Crystal	Symmetry	System	Theory	Computed E_g after H filling [eV]
U2Co2Al	#71	element: H	r2SCAN	0.00